At the r2SCAN+rVV10 level, the reaction MoCl5 → MoCl4* + Cl* at a full inhibitor layer of benzotriazole (bound by benzotriazole + OH* → C6H4N3* + H2O; 3.6 per nm²), less one molecule per cell, on OH-terminated amorphous Al₂O₃ (7.2 OH nm⁻²) (1.11 nm² of surface per supercell) (remark: an unconfirmed saddle; one patch of a glass that a learned potential made; the slab has a lower form) shows a Bader net atomic charge of the reacting Al at the saddle point of 2.58 e, a Bader net atomic charge of the reacting O at the saddle point of -1.22 e, a Bader net atomic charge of the reacting Mo at the saddle point of 2.19 e and a Bader net atomic charge of the reacting Cl at the saddle point of -0.67 e.